First-principles data

crystal  space group  functional  remark  E_f [eV atom⁻¹]
Bi₄S₂TeSeCl₄  Cm, No. 8  MS-PBEl  doubtful: it includes the strain energy of another functional's geometry  -0.54
CdCu₂GeSe₂Te₂  Fmm2, No. 42  PBEsol  -  -0.21
MgZn2HgSeTe3  Pm  GAM  -  -0.34
Ti₃Si₅Ge  C2, No. 5  r²SCAN-L  doubtful: it includes the strain energy of another functional's geometry  -0.38